| compound | space group | method | adsorption energy of H by HSE06 [eV] | adsorption energy of Cl by HSE06 [eV] | adsorption energy of H less that of Cl by HSE06 [eV] |
|---|---|---|---|---|---|
| ScZrN2 (110) surface | P4/mmm | the study of adsorption in HSE06 (starting from r2SCAN's structures) | 0.01 | -2.06 | 2.07 |